Simulation summary

r²SCAN gives BiTi4N2S (space group #187) a 2p-projected electron count per N site in the occupied bands of 4.2, a centroid of the occupied N 2p PDOS (EF = 0) of -5.51 eV, a 3p-projected electron count per S site in the occupied bands of 4.7 and a centroid of the occupied S 3p PDOS (EF = 0) of -5.20 eV.